Simulation summary

HSE06+D3(BJ)//r²SCAN+rVV10 run on single Nb_ad on Si(111) with all top-layer Si atoms singly H-terminated, not restricted to non-reactive adsorption (remark: the same calculation in r2SCAN+rVV10 missed its lab check; it reacts with the surface, and a lower structure may well be missing) finished: adsorption energy relative to the isolated gas-phase atom (positive = exothermic) = 3.50 eV
r²SCAN+rVV10 run on a single Sn adatom on bare TiN(111), ending in Ti, unreacted with the surface (remark: this method missed its lab check; the slab's magnetism may be an artefact) finished: adsorption energy relative to the isolated gas-phase atom (positive = exothermic) = 4.53 eV
r²SCAN+rVV10 run on a single Rh adatom on a free monolayer of MoS2, with one top S in 16 missing, unreacted with the surface (remark: this method missed its lab check) finished: adsorption energy relative to the isolated gas-phase atom (positive = exothermic) = 4.73 eV
r²SCAN+rVV10 run on single Sb adatom on the Cu(111) surface, adsorption only, no surface reaction (remark: this method missed its lab check) finished: adsorption energy relative to the isolated gas-phase atom (positive = exothermic) = 3.30 eV